Calculated properties

At the a dielectric-dependent hybrid + SOC level, the Ba0.5Pb0.5Hf0.25Sn0.75O3–BiSc0.75Lu0.25O3 heterointerface, coherently strained to (001)-oriented BiSc0.75Lu0.25O3 shows a valence band offset E_v(Ba0.5Pb0.5Hf0.25Sn0.75O3) − E_v(BiSc0.75Lu0.25O3) of -0.624 eV, a calculated band gap E_g of Ba0.5Pb0.5Hf0.25Sn0.75O3 of 4.290 eV and a calculated band gap E_g of BiSc0.75Lu0.25O3 of 3.523 eV. At the HSE06 + SOC level, the Hg0.3125Zn0.375Cd0.3125S–Ge heterointerface, coherently strained to (110)-oriented GaAs shows a valence band offset E_v(Hg0.3125Zn0.375Cd0.3125S) − E_v(Ge) of -1.590 eV, a calculated band gap E_g of Hg0.3125Zn0.375Cd0.3125S of 1.771 eV and a calculated band gap E_g of Ge of 0.711 eV. At the a dielectric-dependent hybrid + SOC level, the β-(Al0.75In0.25)2O3–β-(In0.125Ga0.875)2O3 heterointerface, coherently strained to (001)-oriented β-(In0.125Ga0.875)2O3 (remark: this method failed a lab check: barrier for holes) shows a valence band offset E_v(β-(Al0.75In0.25)2O3) − E_v(β-(In0.125Ga0.875)2O3) of -0.327 eV.